Computed values

Compound	Space group	Theory	Result	lab value
O1 Sr1 Te1 Zn1	P63mc	r²SCAN	no 2.433; index of refraction for c-polarized light 2.126	-
YBiO3	R3c	r²SCAN	no 2.219; index of refraction for c-polarized light 2.184	-
Sr4SbAsO	I4mm	r2SCAN and r2SCAN+rVV10	no 2.647; index of refraction for c-polarized light 2.582	-
Se1 Te1 Zn2	I-42d	r²SCAN	no 2.678; index of refraction for c-polarized light 2.686	-
gugiaite (Ca2BeSi2O7)	-	r²SCAN	no 1.684; index of refraction for c-polarized light 1.698	refractive index = 1.664 (gugiaite, at 589 nm, in the basal plane), refractive index = 1.672 (gugiaite, at 589 nm, along c)
pyrargyrite silver thioantimonite	-	r²SCAN	no 2.973; index of refraction for c-polarized light 2.811	refractive index = 3.084 (pyrargyrite, single crystal, at 670.8 nm, in the basal plane, 298 K), refractive index = 2.88 (pyrargyrite, at 589 nm, along c)
CuCNH2S2	P212121	r²SCAN	index of refraction for a-polarized light 2.541; refractive index for light polarized along the b axis 2.038; index of refraction for c-polarized light 2.311	-
Mg2 O6 Te1 Zn1	R3	r²SCAN	no 1.898; index of refraction for c-polarized light 1.898	-
As4 Cd1 Ge2 Mg1	I-4	r²SCAN	no 3.386; index of refraction for c-polarized light 3.477	-
lithium dihydrogen arsenate	Pna21	r²SCAN	index of refraction for a-polarized light 1.535; refractive index for light polarized along the b axis 1.552; index of refraction for c-polarized light 1.564	-
Al7 Te10	R32	r²SCAN	no 2.617; index of refraction for c-polarized light 2.691	-
NaLa(SO4)2·H2O	P3121	r²SCAN	no 1.579; index of refraction for c-polarized light 1.628	refractive index = 1.564 (single crystal, at 589 nm, in the basal plane), refractive index = 1.586 (single crystal, at 589 nm, along c)
N7 Si4 Sr1 Y1	P63mc	r²SCAN	no 2.170; index of refraction for c-polarized light 2.172	-
Ga2 Se1 Te2	Cc	r2SCAN and r2SCAN+rVV10	refractive index for light polarized at θ = 68° from z and φ = 0° from x 2.793; refractive index for light polarized along the b axis 2.866; refractive index for light polarized at θ = 22° from z and φ = 180° from x 2.922	-
chromium dinitride	P-6m2	r²SCAN	no 4.562; index of refraction for c-polarized light 4.520	-
As1 Li1 O4 Rb2	Cmc21	r²SCAN	index of refraction for a-polarized light 1.598; refractive index for light polarized along the b axis 1.596; index of refraction for c-polarized light 1.602	-
Ga2 S1 Se1 Te1	Cc	r2SCAN and r2SCAN+rVV10	refractive index for light polarized at θ = 63° from z and φ = 0° from x 2.572; refractive index for light polarized along the b axis 2.606; refractive index for light polarized at θ = 27° from z and φ = 180° from x 2.714	-
Pt1 Ru1 Sb2 Zr2	I-42d	r²SCAN	no 4.009; index of refraction for c-polarized light 4.006	-
zinc sulfide	P63mc	r²SCAN	no 2.329; index of refraction for c-polarized light 2.331	ZnS (wurtzite, P63mc): refractive index = 2.285 (at 1400 nm, in the basal plane), refractive index = 2.378 (at 589 nm, along c)
Ge2 S2 Te1	Cc	r2SCAN and r2SCAN+rVV10	refractive index for light polarized at θ = 10° from z and φ = 0° from x 2.237; refractive index for light polarized at θ = 80° from z and φ = 180° from x 2.509; refractive index for light polarized along the b axis 2.806	-
Ru3 Sb2 Ti2	R3m	r²SCAN	no 4.975; index of refraction for c-polarized light 4.900	-